Computed values

Crystal & Symmetry & Functional & Calculated lowest direct band-gap energy E$_{dir}$ [eV] \\
\hline
rhombohedral Pb$_{5}$S$_{2}$Se$_{3}$ & R$\bar{3}$m, rhombohedral & TM & 0.432 \\